First-principles data

At the HSE level, CsLuTe₂ [No. 194] shows a calculated band gap of 1.98 eV. According to HSE, LiSrCaMg₂ScN₄ [No. 11] has a calculated band gap of 3.39 eV. According to DD-RSH-CAM with spin-orbit coupling, ordered Mg₀.₇₅Hg₀.₂₅BeTe₂ [No. 81] has a calculated band gap of 2.41 eV. At the DD-RSH-CAM with spin-orbit coupling level, Cd₃AsI₃ [No. 36] shows a calculated band gap of 2.55 eV.